DFT results

Calculations on anatase TiO2 (I41/amd) with a 3.12% Ge fraction on the Ti sublattice (9.1×10²⁰ cm⁻³) (regular array of uncharged dopant atoms, r2SCAN-optimized cell of the undoped host, site point group -42m) with r2SCAN (remark: not checked against measurements) yield an average distance from Ge to its nearest neighbors of 1.895 Å, a d_min(Ge–NN) of 1.894 Å, a length of the longest bond between germanium and its nearest neighbours of 1.895 Å, an off-centre displacement of germanium of 0.00 Å and a mean NN distance d_NN of the replaced atom (undoped host) of 1.951 Å.